| Crystal | Symmetry | Theory | Bulk modulus [GPa] |
|---|---|---|---|
| W2Ni3Si | R-3m | PBE | 270 |